First-principles data

| compound | system | theory | remark | log10 of the net rate per site in s⁻¹, ignoring competing reactions (150 °C) | log10 of the net rate per site in s⁻¹, ignoring competing reactions (250 °C) | log10 of the net rate per site in s⁻¹, ignoring competing reactions (350 °C) | log10 of the net rate per site in s⁻¹, ignoring competing reactions (450 °C) |
|---|---|---|---|---|---|---|---|
| amorphous WO$_3$ with 4.1 OH/nm² (model of the native oxide on W) | reaction HfCpCl3 → Hf(C5H5)Cl2* + Cl* (HfCpCl3 = trichloro(cyclopentadienyl)hafnium), surface cell area 1.46 nm², p = 10 Pa | transition-state theory on ωB97M-V//r2SCAN+rVV10 | r2SCAN+rVV10 missed its lab check on sticking probabilities; one patch of a glass that a learned potential made; the product can fall back, so it assumes a further step that takes 1 s; with estimated vibrations | -16.3 | -15.9 | -15.9 | -15.9 |
| amorphous Ta2O5 with 4.7 OH per nm² | reaction C3H9Si* + H2O → C3H10OSi + H* at a full inhibitor layer of (dimethylamino)trimethylsilane (bound by SiMe3(NMe2) + H* → SiC3H9* + C2H7N; 3.9 per nm²), 1.27 nm² cell, gas at 10 Pa | transition-state theory on r2SCAN+rVV10 | this method missed its lab check on layers' densities and losses; a higher saddle may lie on the way; one patch of a glass that a learned potential made; the loss may only thin the layer; the slab has a lower form; with estimated vibrations | -11.2 | -8.8 | -7.2 | -6.0 |